Computed values

4H-SiC (space group P63mc), As on Si's site next to Cl on C's site, on the hexagonal site of Si and the quasi-cubic site of C, net spin 1 μB at charge +3 and 0 μB at charge +2; HSE06 + one-dimensional multiphonon theory (remark: the pair isn't bound at some charges; the repulsion is overstated; such values missed their lab check badly, and real capture can be far faster); σp(T = 300 K) for direct multiphonon capture of a hole at a defect of charge +2 7.4e-22 cm²; σp(T = 150 K) for direct multiphonon capture of a hole at a defect of charge +2 2.2e-23 cm²; σp(T = 450 K) for direct multiphonon capture of a hole at a defect of charge +2 4.2e-21 cm²; Cp (300 K, direct multiphonon capture, defect charge q = +2 before capture) 6.8e-15 cm³/s; activation energy of the hole capture cross section near 300 K for charge state +2 0.12 eV
sapphire (aluminum(III) oxide), Re dopant on an Al site, spin-polarized, total moment 1 μB at charge state +3 and 2 μB at charge state +2; HISS + one-dimensional multiphonon theory with HSE06 coupling (remark: the carrier changes its orbital on the way; from an extrapolated curve; the repulsion is overstated; such values missed their lab check badly, and real capture can be far faster); σp(T = 300 K) for direct multiphonon capture of a hole at a defect of charge +2 1.5e-21 cm²
wurtzite gallium mononitride, defect pair of a missing N atom and a P dopant on a N site, net magnetization 0 μB (q = +1), 1 μB (q = 0), metastable geometry for q = +1; r2SCAN + one-dimensional multiphonon theory with HSE06 coupling (remark: other routes probably dominate; such values missed their lab check badly, and real capture can be far faster); direct MPE electron capture cross section at 300 K (initial charge +1) 2.3e-15 cm²; σp(T = 300 K) for direct multiphonon capture of a hole at a defect of charge 0 1.5e-21 cm²
beta-Si3N4 (space group P63/m), B on Si's site next to a vacancy of N, on the N site with 3 Si neighbours at a mean 1.73 Å, net spin 1 μB at charge -1 and 0 μB at charge -2; HISS + one-dimensional multiphonon theory with HSE06 coupling (remark: one charge is never the lowest (negative U); the pair isn't bound at some charges; one vibration describes it poorly; such values missed their lab check badly, and real capture can be far faster); direct MPE electron capture cross section at 300 K (initial charge -1) 2.7e-20 cm²
wurtzite aluminium nitride, defect pair of a missing N atom and a B dopant on an Al site, spin-polarized, total moment 1 μB at charge state +2 and 0 μB at charge state +1; HSE06 + one-dimensional multiphonon theory (remark: depends on where the coupling is taken; such values missed their lab check badly, and real capture can be far faster); σp(T = 300 K) for direct multiphonon capture of a hole at a defect of charge +1 6.4e-19 cm²; σp(T = 150 K) for direct multiphonon capture of a hole at a defect of charge +1 7.4e-20 cm²; σp(T = 450 K) for direct multiphonon capture of a hole at a defect of charge +1 1.7e-18 cm²; Cp (300 K, direct multiphonon capture, defect charge q = +1 before capture) 5.9e-12 cm³/s; activation energy of the hole capture cross section near 300 K for charge state +1 0.07 eV
monoclinic gallium sesquioxide, defect pair of a missing O atom and a C dopant on an O site, at O sites with 3 Ga neighbors (average 1.91 Å) and 4 Ga neighbors (average 2.01 Å), spin moment 1 μB in the -1 charge state and 0 μB in the -2 charge state, with the -2 charge state in a metastable structure; DD-r2SCAN + one-dimensional multiphonon theory with HSE06 coupling (remark: one charge is never the lowest (negative U); such values missed their lab check badly, and real capture can be far faster); direct MPE electron capture cross section at 300 K (initial charge -1) 2.5e-15 cm²
bixbyite In2O3 (space group Ia-3), Co on In's site, on the In site with 6 O neighbours at a mean 2.18 Å, net spin 1 μB at charge +1 and 2 μB at charge 0, in a metastable form at charge 0; r2SCAN + one-dimensional multiphonon theory with HSE06 coupling (remark: a lower electronic state was found; the host also self-traps holes; from an extrapolated curve; such values missed their lab check badly, and real capture can be far faster); σp(T = 300 K) for direct multiphonon capture of a hole at a defect of charge 0 1.2e-15 cm²
monoclinic zirconium(IV) oxide (space group P21/c, #14), Ni dopant on a Zr site, net magnetization 2 μB (q = +2), 1 μB (q = +1), metastable geometry for q = +2; HISS + one-dimensional multiphonon theory with HSE06 coupling (remark: the same atoms are lower as another defect; a lower electronic state was found; the carrier changes its orbital on the way; the host also self-traps holes; from an extrapolated curve; such values missed their lab check badly, and real capture can be far faster); σp(T = 300 K) for direct multiphonon capture of a hole at a defect of charge +1 5.6e-17 cm²